Computed values

A neutral missing carbon atom in tetragonal Hf₄CN₃ [P4/mmm] (32-atom simulation cell, with respect to the elemental phases) was studied in r2SCAN+rVV10, where its formation energy equals 2.15 eV. Within r2SCAN+SOC, a neutral nitrogen interstitial in orthorhombic Pd₅CuIn₂ [Pbam] (32-atom simulation cell, with respect to the elemental phases) (remark: doubtful: it includes the strain energy of another functional's geometry) is found to have a formation energy of 2.33 eV. Within MACE-MPA-0 (machine-learned potential), a neutral native manganese interstitial in orthorhombic Rb₂Mn₃Se₄ [Ibam] (36-atom simulation cell, with respect to the elemental phases) (remark: not the ground state) is found to have a formation energy of 0.69 eV. Within PET-OMAD-S (machine-learned potential), neutral antisite gallium on the scandium sublattice (next to 3 N) in trigonal Sc₄Ga₂CN [P-3m1] (32-atom simulation cell, with respect to the elemental phases) is found to have a formation energy of 2.77 eV. A neutral copper interstitial in tetragonal Si₁₁C [P-4m2] (48-atom supercell, Si-rich conditions) was studied in r2SCAN+D3(BJ)-ATM, where its formation energy equals 1.67 eV. Within hybrid DFT (HSE06), a neutral native copper interstitial in tetragonal YPt₂Cu₂ [I4/mmm] (25-atom simulation cell, with respect to the elemental phases) (remark: doubtful: it includes the strain energy of another functional's geometry) is found to have a formation energy of 0.70 eV. Within AM05, neutral antisite sulfur on the tin sublattice (next to 2 S and 4 Te) in triclinic Sn₃Ge₃STe₅ [P1] (24-atom simulation cell, with respect to the elemental phases) (remark: doubtful: it includes the strain energy of another functional's geometry) is found to have a formation energy of 1.36 eV. A neutral missing potassium atom (site 2 of 3) in rhombohedral K₅F₄Cl [R-3m] (40-atom simulation cell, with respect to the elemental phases) was studied in r2SCAN+rVV10, where its formation energy equals 5.53 eV.